Simulation summary

| Crystal | Case | Theory | Remark | Initial-state part of the Sb 3d5/2 shift (relative to Sb bonded to 3 Si in gaseous Sb(SiMe3)3) [eV] |
|---|---|---|---|---|
| α-cristobalite SiO<sub>2</sub>(101) surface with 4.9 single silanol groups per nm² | Sb atom (in C6H18ClInSbSi2; bonded to 2 Si and In) of the adsorbed product of the step O-InCl2* + Sb(SiMe3)3 → O-InCl(Sb(SiMe3)2)* + SiMe3Cl (earlier: InCl3 monomer binds at O-H and loses Cl as HCl), areal coverage of 0.61 per square nanometer | r²SCAN ΔSCF on r²SCAN+rVV10 geometries | not checked against measurements; the product may have lower forms | 1.27 |